[r2SCAN+U+rVV10] FeMoO4Br (space group Imm2): calculated direct gap Eg^dir = 2.04 eV